{"compound": "VCo", "space_group": "Pm-3m, No. 221", "system": "(111) surface plane", "method": "r²SCAN", "surface energy σ [J/m2]": 2.97}
{"compound": "Cs2BeO2", "space_group": "P21/c, No. 14", "system": "(010) surface plane", "method": "r²SCAN", "surface energy σ [J/m2]": 0.20}
{"compound": "Ho2AgO4", "space_group": "Cmce, No. 64", "system": "(311) surface plane", "method": "r²SCAN", "surface energy σ [J/m2]": 1.08}
{"compound": "LiPbInO4", "space_group": "Imma, No. 74", "system": "(011) surface plane", "method": "r²SCAN", "surface energy σ [J/m2]": 1.10}
{"compound": "NiRhB", "space_group": "C2/m, No. 12", "system": "(20-1) surface plane, NSP calculation", "method": "r²SCAN", "surface energy σ [J/m2]": 2.09}
{"compound": "B-Nb2O5", "space_group": "C2/c, No. 15", "system": "(111) surface plane", "method": "r²SCAN", "surface energy σ [J/m2]": 0.78}
{"compound": "Mn2In2Ge", "space_group": "P-3m1, No. 164", "system": "(01-11) surface plane", "method": "r²SCAN", "surface energy σ [J/m2]": 0.85}
{"compound": "ordered Sn0.25Si0.75O2", "space_group": "P3221, No. 154", "system": "(10-11) surface plane", "method": "r²SCAN", "remark": "perhaps lowered by a distortion", "surface energy σ [J/m2]": 1.18}
{"compound": "MoSi2-type Zr2Cu", "system": "(102) surface plane", "method": "r²SCAN", "surface energy σ [J/m2]": 1.90}
{"compound": "Co2FeSi", "space_group": "Fm-3m", "system": "(110) surface", "method": "r²SCAN", "surface energy σ [J/m2]": 2.32}
{"compound": "La2Pd2Al", "space_group": "Immm", "system": "(211) surface", "method": "r²SCAN", "surface energy σ [J/m2]": 0.99}
{"compound": "CsAs2Te4", "space_group": "P-1", "system": "(112) surface", "method": "r2SCAN+rVV10", "remark": "perhaps lowered by a distortion", "surface energy σ [J/m2]": 0.23}
{"compound": "Tb3Ag3Ga8", "space_group": "Immm, No. 71", "system": "(100) surface plane", "method": "r²SCAN", "surface energy σ [J/m2]": 1.15}
{"compound": "TaWMo", "space_group": "Fmm2, No. 42", "system": "(111) surface plane", "method": "r²SCAN", "surface energy σ [J/m2]": 3.39}
{"compound": "WOI2Br", "space_group": "P42/mnm, No. 136", "system": "(210) surface plane", "method": "r²SCAN", "surface energy σ [J/m2]": 0.05}
{"compound": "Fe7PtN2", "space_group": "P4/mmm, No. 123", "system": "(001) surface plane", "method": "r²SCAN", "surface energy σ [J/m2]": 1.71}
{"compound": "Y2Be2GeO7", "space_group": "P-421m, No. 113", "system": "(211) surface plane", "method": "r²SCAN", "remark": "may be polar", "surface energy σ [J/m2]": 1.53}
{"compound": "Zn9Mn3(PO4)8", "space_group": "P-1, No. 2", "system": "(1-20) surface plane", "method": "r2SCAN+U", "surface energy σ [J/m2]": 0.74}
{"compound": "Sc4AsTe3", "space_group": "Cmmm, No. 65", "system": "(201) surface plane", "method": "r²SCAN", "surface energy σ [J/m2]": 0.43}
{"compound": "ordered Ba0.875Sr0.125TiO3", "space_group": "I4mm, No. 107", "system": "(100) surface plane", "method": "r²SCAN", "surface energy σ [J/m2]": 1.20}
{"compound": "PbAu2F8", "space_group": "P-1", "system": "(010) surface", "method": "r2SCAN+rVV10", "surface energy σ [J/m2]": 0.37}
{"compound": "RbPO3", "space_group": "Pnma, No. 62", "system": "(001) surface plane", "method": "r2SCAN+rVV10", "surface energy σ [J/m2]": 0.23}
{"compound": "TiMo7", "space_group": "P4/mmm", "system": "(103) surface", "method": "r²SCAN", "surface energy σ [J/m2]": 3.30}
{"compound": "MgZnTe2", "space_group": "P-4m2", "system": "(100) surface", "method": "r2SCAN+rVV10", "surface energy σ [J/m2]": 0.44}
{"compound": "Co2FeAl", "space_group": "Fm-3m, No. 225", "system": "(111) surface plane", "method": "r²SCAN", "surface energy σ [J/m2]": 2.98}
{"compound": "MgHgTe2", "space_group": "I-42d", "system": "(110) surface", "method": "r2SCAN+rVV10", "surface energy σ [J/m2]": 0.35}
{"compound": "Ga4GeSb2Se", "space_group": "I-4, No. 82", "system": "(112) surface plane", "method": "r²SCAN", "remark": "may be polar", "surface energy σ [J/m2]": 0.65}
{"compound": "Sr2ZnSbP", "space_group": "Cmc21", "system": "(001) surface", "method": "r²SCAN", "remark": "may be polar", "surface energy σ [J/m2]": 0.67}
{"compound": "HfTaRe2", "space_group": "Fm-3m, No. 225", "system": "(110) surface plane", "method": "r²SCAN", "surface energy σ [J/m2]": 3.10}
{"compound": "BeCdGe2P4", "space_group": "I-4, No. 82", "system": "(100) surface plane", "method": "r2SCAN+rVV10", "surface energy σ [J/m2]": 0.89}
{"compound": "ZrAu", "space_group": "Cmcm, No. 63", "system": "(101) surface plane", "method": "r2SCAN+rVV10", "surface energy σ [J/m2]": 1.65}
{"compound": "Mn3Fe20B6", "space_group": "Fm-3m", "system": "(111) surface", "method": "r²SCAN", "surface energy σ [J/m2]": 2.41}